DFT results

LDA predicts that a film, in (001) orientation, of ScGe (with a thickness of about 10 Å) has a DOS within ~0.2 eV of EF of 0.772 states/eV per atom.
HSE12s predicts that the (110) surface of IrNiCu2 (P4mm) (5.5 Å film) has a DOS within ~0.2 eV of EF of 0.715 states/eV per atom.
PBEsol gives the (101) surface plane of tetragonal Sc5Au4In (P4/mmm, #123) (d_slab = 13.2 Å) a DOS within ~0.2 eV of EF of 0.870 states/eV per atom.
optB88-vdW predicts that SrAu2Ag2 (I4/mmm) has a DOS within ~0.2 eV of EF of 0.367 states/eV per atom.
HSE06 predicts that hexagonal TiB2 has a DOS within ~0.2 eV of EF of 0.116 states/eV per atom.
HISS predicts that the (10-10) surface plane of trigonal HfNiAuAl (P-3m1, #164) (d_slab = 7.3 Å) has a DOS within ~0.2 eV of EF of 0.481 states/eV per atom.
r2SCAN gives the (10-10) surface plane of trigonal Y3Sb2S (P-3m1, #164) (d_slab = 7.2 Å) a DOS within ~0.2 eV of EF of 0.707 states/eV per atom.
LDA predicts that the (010) surface plane of orthorhombic Ba2AuCu (Amm2, #38) (d_slab = 11.3 Å) (remark: doubtful) has a DOS within ~0.2 eV of EF of 0.849 states/eV per atom.
r2SCAN gives the (11-20) surface of PdNi (P3m1) (7.9 Å film) a DOS within ~0.2 eV of EF of 0.888 states/eV per atom, a degree of spin polarisation around EF of -56.24 % and a highest spin moment of any atom of 1.141 μB.
r2SCAN gives the (001) surface plane of orthorhombic Au8AgIn2 (Immm, #71) (d_slab = 17.7 Å) a DOS within ~0.2 eV of EF of 0.311 states/eV per atom.
PBEsol predicts that tetragonal Ti2TaMn3 (P4/mmm, #123) has a DOS within ~0.2 eV of EF of 0.869 states/eV per atom.
r2SCAN gives the (110) surface plane of tetragonal NiAu4Zn3 (P4/mmm, #123) (d_slab = 8.8 Å) (remark: doubtful) a DOS within ~0.2 eV of EF of 0.370 states/eV per atom.
r2SCAN predicts that the (101) surface plane of tetragonal Ca5Ag4Zn (P4/mmm, #123) (d_slab = 3.6 Å) has a DOS within ~0.2 eV of EF of 0.615 states/eV per atom.
r2SCAN+SOC predicts that the (001) surface plane of tetragonal La2AsSe (I41/amd, #141) (d_slab = 12.1 Å) has a DOS within ~0.2 eV of EF of 0.402 states/eV per atom.
rVV10 predicts that an isolated sheet of trigonal V2CS2 (P-3m1, #164) (N = 2 layers) has a DOS within ~0.2 eV of EF of 0.362 states/eV per atom.
r2SCAN gives cubic V (Pm-3n, #223) a DOS within ~0.2 eV of EF of 1.147 states/eV per atom.
HSE06 predicts that the (010) surface plane of triclinic Pd5Au4Ag2 (P-1, #2) (d_slab = 14.5 Å) has a DOS within ~0.2 eV of EF of 0.270 states/eV per atom.
r2SCAN gives a film, in (100) orientation, of BaCoSi2 (thickness: approx. 10 Å, indexing: ordered cell) a DOS within ~0.2 eV of EF of 0.707 states/eV per atom.
r2SCAN predicts that the (010) surface plane of monoclinic Ca2O2Cl3 (C2/m, #12) (d_slab = 10.0 Å) has a DOS within ~0.2 eV of EF of 0.653 states/eV per atom.
WC predicts that the (101) surface of VRh (P4/mmm) (10.8 Å film) (remark: doubtful: the cells may differ in a second way, such as a distortion that only some of them made, so their differences needn't come from the stated change) has a DOS within ~0.2 eV of EF of 0.883 states/eV per atom.
r2SCAN gives the (10-10) surface plane of hexagonal MnCoGe (P63/mmc, #194) (d_slab = 7.0 Å) a DOS within ~0.2 eV of EF of 0.642 states/eV per atom, a degree of spin polarisation around EF of -16.77 % and a highest spin moment of any atom of 3.679 μB.
TASK gives the (11-20) surface plane of WC-type HfS (d_slab = 10.1 Å) a DOS within ~0.2 eV of EF of 0.428 states/eV per atom.
r2SCAN gives orthorhombic Rb2TiF5 (Immm, #71) (remark: doubtful: the run may have ended in a false, metastable or unconverged electronic or spin state) a DOS within ~0.2 eV of EF of 0.342 states/eV per atom and a degree of spin polarisation around EF of 100 %.
MS-B86bl gives the (11-20) surface plane of hexagonal InAu2Sb (P-6m2, #187) (d_slab = 8.6 Å) (remark: doubtful) a DOS within ~0.2 eV of EF of 0.496 states/eV per atom.